{"formula": "germanium", "sg": "No. 227", "case": "in tension along [210], other stresses relaxed", "xc": "r2SCAN", "small-strain Young's modulus [GPa]": 121}
{"formula": "tantalum metal", "sg": "No. 229", "case": "in tension along [210], other stresses relaxed", "xc": "r2SCAN", "small-strain Young's modulus [GPa]": 163}
{"formula": "silicon", "sg": "No. 227", "case": "in tension along [100], other stresses relaxed", "xc": "r2SCAN", "small-strain Young's modulus [GPa]": 136}
{"formula": "titanium mononitride", "sg": "No. 225", "case": "in tension along [211], other stresses relaxed", "xc": "r2SCAN", "small-strain Young's modulus [GPa]": 484}
{"formula": "aluminium oxide", "sg": "No. 167", "case": "corundum-type structure, in compression along [10-10], other stresses relaxed", "xc": "r2SCAN", "small-strain Young's modulus [GPa]": 433}
{"formula": "molybdenum", "sg": "No. 229", "case": "in tension along [110], other stresses relaxed", "xc": "r2SCAN", "small-strain Young's modulus [GPa]": 295}
{"formula": "titanium disilicide", "sg": "No. 70", "case": "C54 structure, axes b < a < c, in compression along [010], other stresses relaxed", "xc": "r2SCAN", "small-strain Young's modulus [GPa]": 322}